Simulation summary

diamond cubic silicon, nitrogen-fluorine pair (N_Si–Fᵢ), charge 0, C1 but nearly Cs symmetry, atom: the defect's F, with 1 Si as neighbours; r2SCAN meta-GGA; on-site force constant (stiffest axis, with all other atoms held): 34.0 eV/Å²; on-site force constant (middle axis, with all other atoms held): 0.95 eV/Å²; on-site force constant (softest axis, with all other atoms held): 0.77 eV/Å²
HfSiO₄ (hafnium silicate) (space group I4₁/amd, No. 141), phosphorus-hydrogen pair (P_Si–Hᵢ), charge -2, C1 symmetry, atom: the defect's H, with 2 Si as neighbours; r2SCAN meta-GGA (remark: the structure may be metastable in r2SCAN); on-site force constant (stiffest axis, with all other atoms held): 15.3 eV/Å²; on-site force constant (middle axis, with all other atoms held): 6.90 eV/Å²; on-site force constant (softest axis, with all other atoms held): 3.76 eV/Å²; harmonic zero-point energy with H less that with D: 79 meV
α-quartz silica (space group P3₂21, No. 154), carbon-oxygen pair (C_Si–Oᵢ), charge +1, C1 symmetry, atom: the defect's O, with 1 O as neighbours; r2SCAN meta-GGA; on-site force constant (stiffest axis, with all other atoms held): 41.2 eV/Å²; on-site force constant (middle axis, with all other atoms held): 3.04 eV/Å²; on-site force constant (softest axis, with all other atoms held): 1.36 eV/Å²
alpha-gallium nitride, fluorine incorporated on the nitrogen sublattice (F_N), charge +2, C3v symmetry, atom: the defect's F, with 4 Ga as neighbours; r2SCAN meta-GGA; on-site force constant (stiffest axis, with all other atoms held): 3.80 eV/Å²; on-site force constant (middle axis, with all other atoms held): 3.74 eV/Å²; on-site force constant (softest axis, with all other atoms held): 3.56 eV/Å²
monoclinic zirconia (space group P2₁/c, No. 14), aluminum-hydrogen pair (Al_Zr–Hᵢ), charge 0, C1 symmetry, atom: the defect's Al, with 6 O and 1 H as neighbours; r2SCAN meta-GGA; on-site force constant (stiffest axis, with all other atoms held): 17.7 eV/Å²; on-site force constant (middle axis, with all other atoms held): 12.5 eV/Å²; on-site force constant (softest axis, with all other atoms held): 12.0 eV/Å²
4H-silicon carbide, fluorine-nitrogen pair (F_C–N_C), 4H polytype, charge 0, C1 symmetry, atom: the defect's F, with 2 Si as neighbours; r2SCAN meta-GGA; on-site force constant (stiffest axis, with all other atoms held): 27.1 eV/Å²; on-site force constant (middle axis, with all other atoms held): 10.4 eV/Å²; on-site force constant (softest axis, with all other atoms held): 4.63 eV/Å²
monoclinic HfO2 (space group P21/c), C on O's site next to interstitial H, charge +3, at a 3-fold site of O, C1 symmetry, atom: the defect's H, with 1 C and 2 Hf as neighbours; r2SCAN meta-GGA; on-site force constant (stiffest axis, with all other atoms held): 34.9 eV/Å²; on-site force constant (middle axis, with all other atoms held): 5.74 eV/Å²; on-site force constant (softest axis, with all other atoms held): 4.44 eV/Å²; harmonic zero-point energy with H less that with D: 95 meV
sapphire (alumina), yttrium-hydrogen pair (Y_Al–Hᵢ), charge -1, C3 symmetry, atom: the defect's H, with 1 Al and 1 Y as neighbours; r2SCAN meta-GGA; on-site force constant (stiffest axis, with all other atoms held): 22.3 eV/Å²; on-site force constant (middle axis, with all other atoms held): 5.02 eV/Å²; on-site force constant (softest axis, with all other atoms held): 5.00 eV/Å²; harmonic zero-point energy with H less that with D: 85 meV